DFT results

Crystal, Case, Functional, Remark, Result
one H atom on free-standing monolayer h-BN with a 21.8° tilt grain boundary of pentagons and heptagons containing B–B bonds, "landing site on approach from the lower side, the relaxed defect's two faces being inequivalent (one labelled upper)", rev-vdW-DF2 on r²SCAN+rVV10 geometries, -, net spin magnetisation 1 Bohr magnetons
O interstitial near the SiO2/Si(001) interface (model 2), "8.2 Å into the Si from interface 2, bonded to 2 Si at charge 0", HSE, one site in one model, "net spin magnetic moment in charge state 0 0.00 Bohr magnetons; shortest bond length of the O atom, to Si, charge state 0 1.616 Å; IAO atomic charge of O for the defect in charge state 0 -0.92 e"
isolated Se atom on unsupported graphene with a DV defect, activated complex for permeation, r²SCAN+rVV10, bonds of the sheet break open, net spin magnetisation 0.00 Bohr magnetons
N-decorated V_O near the interface between the (100) face of orthorhombic HfO2 and amorphous SiO2, "at a depth of 0.7 Å in orthorhombic HfO2, measured from interface 1", HSE, one site in one model, "net spin magnetic moment in charge state 0 1 Bohr magnetons; shortest bond length of the N atom, to Hf, charge state 0 2.089 Å; IAO atomic charge of N for the defect in charge state 0 -0.68 e; highest Hirshfeld atomic spin density, on N, q = 0 0.74 Bohr magnetons"
extra Ge atom in amorphous SiOₓ with x = 1.5, "charge state +2, ground-state site in each structural model, averaged over models", r²SCAN, the glass is a bond-switching model, M_tot 0.0 Bohr magnetons
interstitial O near the interface of Al2O3 on Si(001), "7.7 Å into the Si from interface 2, the lower (001) face of Si against Al2O3, bonded to 2 Si at charge 0", HSE, one site in one model, "net spin magnetic moment in charge state 0 0.00 Bohr magnetons; shortest bond length of the O atom, to Si, charge state 0 1.611 Å; IAO atomic charge of O for the defect in charge state 0 -0.92 e"
"N dangling bond backed by two Si in which Se replaces the N, close to the interface of Si3N4 and the polar faces of Al0.25Ga0.75N", "a-Si3N4/Al0.25Ga0.75N(000-1) N-face, interface 2, 1.8 Å into the a-Si3N4", HSE, one site in one model, "net spin magnetic moment in charge state +2 0.00 Bohr magnetons; shortest bond length of the Se atom, to N, charge state +2 2.001 Å; IAO atomic charge of Se for the defect in charge state +2 0.20 e"
Si0.75Ge0.25(001)/SiO2 interface with Si0.75Ge0.25 pseudomorphically strained to Si, "Si dangling bond (backed by two Si and one Ge, a model of the Pb1 centre) with Sb in place of the Si near the interface, Si0.75Ge0.25 side of interface 1, d = 1.0 Å", HSE, one site in one model, "net spin magnetic moment in charge state 0 0.00 Bohr magnetons; shortest bond length of the Sb atom, to Si, charge state 0 2.546 Å; IAO atomic charge of Sb for the defect in charge state 0 0.02 e"